First-principles data

DFT-r2SCAN gives Si-doped t-ZrO2 (P42/nmc, 6.25% Si on cation sites) (film constrained in plane to the (001) net of the polar phase, biaxially strained by -1%, own lowest-energy orientation, alloy modeled by one Zr30Si2O64 SQS) (remark: not checked against measurements; the tetragonal cell is distorted, and is tetragonal only on average) a shortest edge length of the pseudo-cubic unit cell of 5.009 angstrom, a pseudocubic lattice parameter bpc, with apc ≤ bpc ≤ cpc of 5.095 angstrom and a longest pseudocubic lattice constant of 5.275 angstrom.

DFT (LDA) predicts that antipolar orthorhombic (Pbca) HfO2 with Al on 12.5% of the cation sites and compensating vacancies on 3.12% of the O sites, with the dopants filling adjacent cation planes in turn, normal to the polar phase's b axis (no applied stress or strain, modeled with a Hf28Al4O62 cell) (remark: not checked against measurements) has a shortest edge length of the pseudo-cubic unit cell of 4.898 angstrom, a pseudocubic lattice parameter bpc, with apc ≤ bpc ≤ cpc of 4.968 angstrom and a longest pseudocubic lattice constant of 5.140 angstrom.

DFT-PBEsol predicts that tetragonal (P42/nmc) HfO2 co-doped with 6.25 at.% Sc and 6.25 at.% Ta (cation basis) (cell and ions relaxed to zero stress, single Hf28Sc2Ta2O64 SQS cell) (remark: not checked against measurements) has a shortest edge length of the pseudo-cubic unit cell of 5.042 angstrom, a pseudocubic lattice parameter bpc, with apc ≤ bpc ≤ cpc of 5.045 angstrom and a longest pseudocubic lattice constant of 5.167 angstrom.

DFT (LDA) gives tetragonal (P42/nmc) HfO2 with Ce on 6.25% of the cation sites (clamped to the polar phase's (111) plane at -1% biaxial strain, in its own lowest orientation, one quasi-random Hf30Ce2O64 cell) (remark: not checked against measurements; the tetragonal cell is distorted, and is tetragonal only on average) a shortest edge length of the pseudo-cubic unit cell of 5.111 angstrom, a pseudocubic lattice parameter bpc, with apc ≤ bpc ≤ cpc of 5.116 angstrom and a longest pseudocubic lattice constant of 5.190 angstrom.

DFT (LDA) gives P:HfO2, tetragonal P42/nmc, 12.5% cation-site substitution with 3.12% cation-site vacancies as charge compensation (cell and ions relaxed to zero stress, single Hf27P4O64 SQS cell) (remark: not checked against measurements; the tetragonal cell is distorted, and is tetragonal only on average) a shortest edge length of the pseudo-cubic unit cell of 4.948 angstrom, a pseudocubic lattice parameter bpc, with apc ≤ bpc ≤ cpc of 4.977 angstrom and a longest pseudocubic lattice constant of 5.228 angstrom.

DFT (LDA) gives tetragonal (P42/nmc) Hf0.5Zr0.5O2 co-doped with Gd on 6.25% and Ga on 6.25% of the cation sites, with compensating vacancies on 3.12% of the O sites (cell and ions relaxed to zero stress, single Hf14Zr14Gd2Ga2O62 SQS cell) (remark: not checked against measurements) a shortest edge length of the pseudo-cubic unit cell of 5.030 angstrom, a pseudocubic lattice parameter bpc, with apc ≤ bpc ≤ cpc of 5.063 angstrom and a longest pseudocubic lattice constant of 5.066 angstrom.

DFT (LDA) gives antipolar Pbca-Hf0.5Zr0.5O2 with 9.38% of the host cations replaced by aluminum and 9.38% by phosphorus (cell and ions relaxed to zero stress, single Hf13Zr13Al3P3O64 SQS cell) (remark: not checked against measurements) a shortest edge length of the pseudo-cubic unit cell of 4.905 angstrom, a pseudocubic lattice parameter bpc, with apc ≤ bpc ≤ cpc of 5.063 angstrom and a longest pseudocubic lattice constant of 5.147 angstrom.

DFT (LDA) predicts that zinc-doped ZrO2, monoclinic P21/c polymorph, 3.12% cation-site substitution, 1.56% of O sites vacant as compensation (film constrained in plane to the (001) net of the polar phase, biaxially strained by 0%, own lowest-energy orientation, alloy modeled by one Zr31ZnO63 SQS) (remark: not checked against measurements) has a shortest edge length of the pseudo-cubic unit cell of 5.014 angstrom, a pseudocubic lattice parameter bpc, with apc ≤ bpc ≤ cpc of 5.206 angstrom and a longest pseudocubic lattice constant of 5.240 angstrom.

r2SCAN+rVV10 gives tetragonal (P42/nmc) HfO2 co-doped with 6.25 at.% Gd and 6.25 at.% Nb (cation basis) (cell and ions relaxed to zero stress, single Hf28Gd2Nb2O64 SQS cell) (remark: not checked against measurements; the tetragonal cell is distorted, and is tetragonal only on average) a shortest edge length of the pseudo-cubic unit cell of 5.073 angstrom, a pseudocubic lattice parameter bpc, with apc ≤ bpc ≤ cpc of 5.088 angstrom and a longest pseudocubic lattice constant of 5.188 angstrom.

DFT-r2SCAN predicts that monoclinic (P21/c) HfO2 with Y on 6.25% of the cation sites and F on 3.12% of the anion sites (stress-free, one quasi-random Hf30Y2O62F2 cell) (remark: not checked against measurements) has a shortest edge length of the pseudo-cubic unit cell of 5.142 angstrom, a pseudocubic lattice parameter bpc, with apc ≤ bpc ≤ cpc of 5.190 angstrom and a longest pseudocubic lattice constant of 5.320 angstrom.

DFT-HSE06 predicts that tetragonal (P42/nmc) ZrO2 with Gd on 12.5% of the cation sites and Nb on 12.5% of the cation sites (stress-free, one quasi-random Zr24Gd4Nb4O64 cell) (remark: not checked against measurements) has a shortest edge length of the pseudo-cubic unit cell of 5.118 angstrom, a pseudocubic lattice parameter bpc, with apc ≤ bpc ≤ cpc of 5.133 angstrom and a longest pseudocubic lattice constant of 5.214 angstrom.

DFT (LDA) gives strontium-doped Hf0.5Zr0.5O2, monoclinic P21/c polymorph, 9.38% cation-site substitution, 4.69% of O sites vacant as compensation (cell and ions relaxed to zero stress, single Zr15Hf14Sr3O61 SQS cell) (remark: not checked against measurements) a shortest edge length of the pseudo-cubic unit cell of 5.113 angstrom, a pseudocubic lattice parameter bpc, with apc ≤ bpc ≤ cpc of 5.166 angstrom and a longest pseudocubic lattice constant of 5.253 angstrom.